Calculated properties

r2SCAN+rVV10 gives Au6Cu5In (space group P2/m) a DOS within ~0.4 eV of EF of 0.282 states/eV per atom.
SG4 gives Cl substituting for Se in Sc4As3Se (space group Pm-3m) (1 in 4) a DOS within ~0.4 eV of EF of 0.272 states/eV per atom.